Calculated properties

## BaMg4GeSi2 (P4/mmm), neutral Mg-on-Ge antisite, 32-atom cell, from the pure elements
hybrid DFT (HSE06) results
remark: doubtful: it includes the strain energy of another functional's geometry
E_f: 2.56 eV

## Cu2GeS2Se(010) (#44), 11.2 Å thick film
hybrid DFT (HSE06) results
ionization potential: 5.21 eV

## K2IrBr6(001) (#12), 5.9 Å thick film
DFT (LDA) results
E_vac − E_F: 5.77 eV

## MgCd3Zn2O6 (Pm), Cu substituting for Zn (site 1 of 2), 1 in 4
r2SCAN+rVV10 results
calculated largest E_g near the Fermi energy: 0.270 eV
calculated highest occupied to lowest unoccupied eigenvalue gap: 0.270 eV